Computed values

formula; symmetry; system; method; remark; electron effective mass [m_e]
orthorhombic SrPbBa2O4; Cmmm; -; DFT (r2SCAN); -; 0.59
Ga5N3As2; C2; -; DFT (r2SCAN); -; 0.09
rhombohedral indium monotelluride (InTe); R-3m; isolated sheet, 2-layer-thick film; optB86b-vdW; -; 0.12
tetragonal Cs2N3Br; P4/mbm; -; DFT (r2SCAN); -; 0.71
InSbO3; R-3; sheet, 3 layers; PBEsol+D3; -; 2.06
Hf2SSe3; P21/m; -; r²SCAN+D3(BJ); doubtful; 0.53
tetragonal SnSi3O8; P-4m2; -; DFT (r2SCAN); -; 0.75
orthorhombic hafnium diselenide (HfSe2); Pca2_1; -; LAK; -; 0.97
LiCuAl2Se4; I-42m; -; hybrid DFT (HSE06); -; 0.21
monoclinic AlGaIn2Se6; C2/c; -; r²SCAN+rVV10; -; 0.16
monoclinic In2Al2Ga4Te3SeS4; Cm; -; r²SCAN+D3(BJ); -; 0.19
triclinic Cd4Mg2TeSe5; P1; -; hybrid DFT (HSE06); -; 0.15
monoclinic Bi2AgS3F; P2_1/m; -; r²SCAN+D4; -; 0.49
triclinic CuLiMgSiSTe3; P1; -; hybrid DFT (HSE06); -; 0.37
triclinic AlGaMgSe2STe; P1; -; SCAN+rVV10; -; 0.26
trigonal Mg5SrP4; P-3m1; -; hybrid DFT (HSE06); -; 0.49
hexagonal zirconium diselenide (ZrSe2); P6_3mc; isolated sheet, 3-layer-thick film; HSE12; -; 0.38
LaInZnTe3; P21/m; -; DFT (r2SCAN); -; 0.24
rhombohedral ScRbTe2; R-3m; -; DFT (PBEsol); -; 0.58
wolframite-type GaTaO4; P2/c; -; DFT-LDA; -; 0.91
Be2CuGaS4; I-42m; -; hybrid DFT (HSE06); -; 0.42
orthorhombic Tl2RbF7; Cmmm; -; DFT (r2SCAN); -; 0.43
monoclinic CaSr2I6; C2/m; -; r²SCAN+D3(BJ); doubtful; 0.62
Cd2GeSe4; I-42m; -; DFT (r2SCAN); -; 0.19
KNa2YBr3Cl3; P1; -; SCAN; doubtful; 4.06
monoclinic InSbTe2S; Cm; -; HSE06+D3(BJ); doubtful: the gap is so narrow that the bands may be inverted; 0.26
KMgSbBr5Cl; P1; -; DFT (PBEsol); doubtful; 1.01
rhombohedral InGeBr3; R-3; -; optB88-vdW; doubtful; 0.49
orthorhombic TiSnAg2S4; Pmn2_1; -; HISS; -; 0.88
cubic AgScKFrCl6; F-43m; -; TPSS; doubtful; 3.31
W5S7Se3; Cm; sheet, 2 layers; rVV10; -; 0.33
triclinic In4K4AsP3; P1; -; DFT (r2SCAN); doubtful; 0.23